First-principles data

* In substituting for Al near the a-Al2O3/a-InGaZnO4 interface, 5-coordinated site (all O) in amorphous Al2O3, 4.5 Å away from interface 2: TASK (remark: one site in one model; shallow levels aren't counted) stable charge state q for any E_F in the a-InGaZnO4 gap 0.00 e
* W on Ga's site near the interface of amorphous HfO2 on amorphous InGaZnO4, 1.4 Å into the amorphous InGaZnO4 from interface 1: TASK (remark: one site in one model; shallow levels aren't counted; includes a wider rearrangement of the stack) stable charge state q for any E_F in the a-InGaZnO4 gap 3 e
* In_i at the a-SiO2/a-InGaZnO4 interface (model no. 2), 5.1 Å into the amorphous InGaZnO4 from interface 1, bonded to 5 O at charge +3: HISS (remark: one site in one model; shallow levels aren't counted; includes a wider rearrangement of the stack; the defect moves or rebonds away from this site) stable charge state q for any E_F in the a-InGaZnO4 gap 3 e